1. amorphous gallium-zinc oxide (5:1 Ga:Zn), O atom (neighbours Ga at 1.83 Å (which has 4 O), Ga at 1.92 Å (4 O), Ga at 1.96 Å (5 O), Zn at 2.39 Å (5 O); 3.71 Å from the defect) at an O vacancy (charge +2; the missing O was bonded to 3 Ga; nearest metals Ga at 1.9 Å, Ga at 2.6 Å, Ga at 2.8 Å, Ga at 3.0 Å and Ga at 3.0 Å): r²SCAN with half a core hole (remark: such values missed their lab check; a learned potential made the glass; includes a lasting rearrangement of the glass) shift of the onset of the O K-edge absorption (relative to the same atom without the defect) 0.72 eV, shift of the centroid of the O K-edge absorption (relative to the same atom without the defect) 0.28 eV